Simulation summary

Crystal, Space group, System, Functional, Remark, Result
potassium metagallate, #33, -, HSE06 hybrid DFT, -, calculated band gap 4.87 eV
AgAlSn, F-43m, on the lattice of PtAlSn, PET-OMat-S (machine-learned potential), without LO-TO splitting, highest zone-center phonon 209 cm-1
Hf2NbBi intermetallic, #123, -, PET-OMat-S (machine-learned potential), without LO-TO splitting, highest zone-center phonon 184 cm-1
magnesium scandium silicide (MgScSi2), #123, on the lattice of MgScGe2, r2SCAN meta-GGA, without LO-TO splitting, highest zone-center phonon 277 cm-1